Simulation summary

At the r2SCAN meta-GGA level, Ba3Sr3Zn2CdGa3 [Imm2] shows a DOS within ~0.4 eV of E_F of 0.702 states/eV per atom.
At the OFR2 level, CoNi3Ge2 [P3m1] shows a DOS within ~0.4 eV of E_F of 0.689 states/eV per atom.
At the BEEF-vdW level, CuGeP2 [Fdd2] shows a DOS within ~0.4 eV of E_F of 0.455 states/eV per atom.
At the r2SCAN meta-GGA level, HfVO4 [P4/nmm] shows a DOS within ~0.4 eV of E_F of 0.207 states/eV per atom, a spin polarization near E_F of 98.07 % and a max. atomic spin moment m_s of 1.116 Bohr magnetons.
According to rev-vdW-DF2, NbTe2 [P63/mmc] has a DOS within ~0.4 eV of E_F of 0.661 states/eV per atom.
At the DFT (PBEsol) level, Zr2W3TiC6 [P4mm] (on the lattice of Ta2W3TiC6) shows a DOS within ~0.4 eV of E_F of 0.354 states/eV per atom.
According to vdW-DF2, FeNbF6 [Fm-3m] (ferromagnetic (111) planes stacked antiferromagnetically) has a DOS within ~0.4 eV of E_F of 0.790 states/eV per atom and a max. atomic spin moment m_s of 3.516 Bohr magnetons.
According to mTASK, ZrRuSi4C6 [Pmm2] has a DOS within ~0.4 eV of E_F of 0.198 states/eV per atom.
At the EV93 level, strontium molybdenum trioxide (SrMoO3) [Imma] (+1.6% (001) biaxial strain, out-of-plane dimension fixed) shows a DOS within ~0.4 eV of E_F of 0.413 states/eV per atom.
According to r2SCAN meta-GGA, YMnC2 [Cmcm] (spins up-down-up-down) has a DOS within ~0.4 eV of E_F of 0.296 states/eV per atom and a max. atomic spin moment m_s of 1.900 Bohr magnetons.
According to r2SCAN meta-GGA, Ca2ReRh3 [R-3m] has a DOS within ~0.4 eV of E_F of 0.535 states/eV per atom.
According to HSE06 hybrid DFT, Ce3Pt4Ge2Si2 [Immm] (at 4.5 gigapascals) (remark: doubtful: the cells may be in different spin or electronic states, so their differences needn't come from the stated change) has a DOS within ~0.4 eV of E_F of 0.447 states/eV per atom and a spin polarization near E_F of 4.80 %.
At the r2SCAN meta-GGA level, LuFeSi [Pnma] shows a DOS within ~0.4 eV of E_F of 0.960 states/eV per atom, a Hill shear modulus of 65.04 GPa, a Young's modulus (Voigt–Reuss–Hill average) of 168.2 GPa, a Poisson's ratio (Hill) of 0.293, a longitudinal wave velocity of the polycrystalline aggregate of 4.906 km s⁻¹ and a transverse sound velocity v_t of the polycrystalline aggregate of 2.656 km s⁻¹.
According to MS1, Cr4MoN3 [P6_3/mmc] (remark: not the ground state) has a DOS within ~0.4 eV of E_F of 0.495 states/eV per atom, a spin polarization near E_F of 7.02 % and a max. atomic spin moment m_s of 2.710 Bohr magnetons.
According to DFT (PBEsol), In4B2Sb3As3 [P-4m2] has a DOS within ~0.4 eV of E_F of 0.173 states/eV per atom, a Hill shear modulus of 24.41 GPa, a Young's modulus (Voigt–Reuss–Hill average) of 64.64 GPa, an elastic tensor component C11 of 90.05 GPa, an elastic tensor component C12 of 44.94 GPa and an elastic tensor component C13 of 48.11 GPa.
At the MVS level, vanadium(IV) oxybromide (VOBr2) [Immm] (NM calculation) shows a DOS within ~0.4 eV of E_F of 0.654 states/eV per atom.
According to BEEF-vdW, Fe2Al3Sn [Fd-3m] has a DOS within ~0.4 eV of E_F of 0.762 states/eV per atom.
According to DFT (PBEsol), NbFe2Co8 [C2/m] (+3.6% shear, axes [010] and [100]) has a DOS within ~0.4 eV of E_F of 1.181 states/eV per atom, a spin polarization near E_F of -29.05 %, a max. atomic spin moment m_s of 2.425 Bohr magnetons, a strain energy per atom of 6.555 meV per atom and a shear stress component of 5.339 GPa.
According to DFT (PBEsol), chromium monoselenide (CrSe) [I-4m2] has a DOS within ~0.4 eV of E_F of 0.423 states/eV per atom, a max. atomic spin moment m_s of 3.410 Bohr magnetons, a MAE per atom (> 0 for easy axis) of 0.194 meV per atom, a magnetocrystalline anisotropy energy density (positive for an easy axis) of 1.557 MJ/m³ and an element-resolved orbital moment for the most magnetic element of -0.006 Bohr magnetons. When CrSe (phase not stated) is measured, the ordered moment is 2.9 μB (for Cr, in the basal plane, only the component perpendicular to c; non-collinear umbrella structure, total moment is larger, neutron diffraction).
According to WC, ZrIrSi [Pnma] has a DOS within ~0.4 eV of E_F of 0.536 states/eV per atom.
According to r2SCAN meta-GGA, Nb3Mo13 [Amm2] (remark: doubtful) has a DOS within ~0.4 eV of E_F of 0.471 states/eV per atom.
At the DFT (PBEsol) level, V3Cr4 [R-3] (at 5 gigapascals) shows a DOS within ~0.4 eV of E_F of 0.824 states/eV per atom.
At the DFT-LDA level, Al3SbAs2 [P-3m1] (P3m1 ordering, 33% unlike pairs) shows a DOS within ~0.4 eV of E_F of 0.332 states/eV per atom.
At the SCAN+rVV10 level, Cr2Ru3Rh3Hg4 [Pmmm] shows a DOS within ~0.4 eV of E_F of 0.807 states/eV per atom, a spin polarization near E_F of 11.89 % and a max. atomic spin moment m_s of 2.031 Bohr magnetons.